With SevenNet-l3i5 (machine-learned potential), we obtain for a substitutional Cl impurity at the O site (Cl_O) (next to 2 Ta) in TaNbO5 (#6) (substitution level 1/20) a substitution energy E_sub of 3.0 eV.

Calculations on Rb4WSeO6 (#143) with LDA yield a theoretical VBM–CBM gap of 2.3 eV.